Compound  System  Theory  Remark  Ionization energy [eV]
GeSb₂Se₄  2D sheet  r2SCAN meta-GGA  doubtful  4.96
HfSn3Se6S2  sheet, -1.5% biaxial strain in its plane  DFT (PBEsol)  -  5.92
tin magnesium oxide (SnMgO₂)  2D sheet, on the lattice of SnCdO2  DFT (PBEsol)  doubtful  4.25
ordered W₀.₂₅Mo₀.₇₅O₃  2D sheet, +2% biaxial strain in its plane  r2SCAN meta-GGA  doubtful  9.11
VSSe  sheet  DFT (PBE)  -  5.73
MoSe₂ (molybdenum diselenide)  2D sheet, on the lattice of MoS2  AM05  -  5.16
WSSe  sheet  HSE06@PBE  doubtful  5.99
Al₆TeS₂Se₃  2D sheet  DFT (PBE)  doubtful  5.77
GaSe (gallium selenide)  2D sheet  HSE06@PBE  -  6.28
niobium tungsten rhenium sulfide (NbWReS₆)  2D sheet  DFT (PBE)  -  5.74
InGaNb₂S₄Se₄  2D sheet, on the lattice of ScInNb2S4Se4  HSE06 hybrid DFT  doubtful  5.74
PdTe₂ (palladium ditelluride)  2D sheet, +2% biaxial strain in its plane  DFT (PBEsol)  -  5.23
PtS₂ (platinum disulfide)  2D sheet, on the lattice of PtSe2  DFT (PBE)  -  6.30
Sb₄S₃SeTe₂  2D sheet, -1.2% uniaxial strain in its plane, at right angles to a shortest lattice vector  HSE06@PBE  doubtful  5.36
SnS (tin monosulfide)  2D sheet  DFT-LDA  -  4.58
Sn3S2Se4  sheet  HSE06 hybrid DFT  doubtful  6.76
ZrPtS₂Se₂  2D sheet, -0.75% biaxial strain in its plane  DFT (PBEsol)  doubtful  5.29
WTe₂ (tungsten ditelluride)  2D sheet  PW91  -  4.77
CrS2  sheet  HSEsol  -  6.36
ordered In₀.₅Ga₀.₅Se  2D sheet  r2SCAN meta-GGA  doubtful  6.28
Ga6TeSe2S3  sheet, +0.8% uniaxial strain along a shortest lattice vector  r2SCAN+D3(BJ)  doubtful  6.27
GeSb2Te4  sheet, -1% uniaxial strain in its plane, at right angles to a shortest lattice vector  DFT (PBEsol)  doubtful  4.48
ordered W₀.₅Mo₀.₅S₂  2D sheet  DFT-LDA  -  6.05
SiSe₂ (silicon diselenide)  2D sheet  DFT (PBE)  -  5.66